Simulation summary

BaMgPF (P4/nmm, tetragonal) by PET-MAD-S 1.6 (machine-learned potential) -> ΔHf -2.33 eV per atom
zircon-type YAsO4 (I41/amd) by LDA -> electron effective mass 0.48 m₀
Sr₂CaP₂O₈ (R3̄m, rhombohedral), Sn_P, 1/8 substitution by PBEsol -> total spin moment per cell 1 μB, largest single-site spin moment (m_max) 0.310 μB
KHSeO₃ (potassium hydrogen selenite) (P1̄, triclinic), (110) surface, slab thickness = 10.0 Å by LDA -> E_vac − E_CBM 2.81 eV
MnAl (manganese aluminum) (Pm3̄m, cubic), Be_Al, 1/16 substitution by r2SCAN -> density of electronic states g(E) within roughly 0.4 eV on either side of the Fermi level 0.509 states/eV per atom, spin polarization near EF -36.61 %, total spin moment per cell 52.32 μB, largest single-site spin moment (m_max) 3.404 μB
NaLuSe₂ (R3̄m, rhombohedral) by N12 -> computed band gap Eg 1.97 eV
Zr₂TaFe, film, in (110) orientation,, thickness ~9 Å, Co replacing the outermost Fe atoms by r2SCAN -> computed band gap Eg 0.00 eV
SrPd₂ZnAl(100) slab (I4̄m2, tetragonal), slab thickness = 4.2 Å by HSE06 -> work function 3.39 eV
Mg₂Pd₄In₃ (P3̄m1, trigonal), Au_Pd (14-fold site), 1/16 substitution by PBEsol -> density of electronic states g(E) within roughly 0.4 eV on either side of the Fermi level 0.341 states/eV per atom
Sc₂InC (R3̄m, rhombohedral), Zn_In, 1/7 substitution by LDA (remark: doubtful: it includes the strain energy of another functional's geometry) -> substitutional energy 0.95 eV
TiPd₂Zn₃(110) slab (P4mm, tetragonal), slab thickness = 6.7 Å by PBEsol -> density of electronic states g(E) within roughly 0.2 eV on either side of the Fermi level 0.628 states/eV per atom, largest single-site spin moment (m_max) 0.000 μB
TiTa2Mo (Immm), (010) surface, 4.6 Å film by r2SCAN+SOC -> work function 4.61 eV